Simulation summary

Mn2PAs in Pmn21, (010) surface, 10.6 Å film by PBEsol+DMFT → max. long-lived d moment (PM state) 2.554 Bohr magnetons, largest instantaneous d-shell magnetic moment 2.960 Bohr magnetons
VNi2Ga in P6_3/mmc, hexagonal, neutral vacancy on the Ga sublattice (v_Ga), 32-atom cell by PBEsol+DMFT → max. long-lived d moment (PM state) 0.604 Bohr magnetons, largest instantaneous d-shell magnetic moment 2.060 Bohr magnetons